Calculated properties

Task: estimate the rVV10 result for monoclinic C₆H₆Se₄ (P2₁, No. 4) (at 1.5 GPa).
Answer: conduction-band effective mass 1.82 m₀

Q: What does r²SCAN+D3(BJ) give for hexagonal OsO₂F₄ (P6₁, No. 169) (+0.5% biaxial strain in the (0001) plane)?
A: The conduction-band effective mass is 3.96 m₀.

Q: What does DFT (r2SCAN) give for tetragonal Ag₆PNbS₈ (P4̄m2, No. 115)?
A: The conduction-band effective mass is 1.42 m₀.

Q: What does DFT (PBEsol) give for trigonal Hg₂Cd₆S₇Se (P3m1, No. 156) (remark: doubtful: the gap is so narrow that the bands may be inverted)?
A: The conduction-band effective mass is 0.06 m₀.

Q: What does r²SCAN+D3(BJ) give for monoclinic Nb₂Re₂S₇Te (Pm, No. 6) (+1.5% uniaxial strain along [010], other dimensions held)?
A: The conduction-band effective mass is 2.28 m₀.

Task: estimate the TASK result for orthorhombic C₂Cl₄N₃P (Cmcm, No. 63) (at 1.5 GPa) (remark: doubtful).
Answer: conduction-band effective mass 4.60 m₀

Task: estimate the rSCAN result for monoclinic Ca₂SOCl₂ (C2, No. 5).
Answer: conduction-band effective mass 0.76 m₀

Q: What does DFT-LDA give for triclinic Ba₃PbW₂O₆F₈ (P1, No. 1) (remark: doubtful)?
A: The conduction-band effective mass is 2.05 m₀.